First-principles data

Na2Lu2B2TeO10 [P21/c] by r2SCAN with independent particles and HSE06's gap, at long wavelengths => independent-particle birefringence Δn in the long-wavelength limit 0.016, long-wavelength refractive index (IPA) 1.77